formula & symmetry & functional & theoretical bandgap [eV] \\
\hline
Lu4Al2O9 & P21/c, #14 & HSE06 & 5.8 \\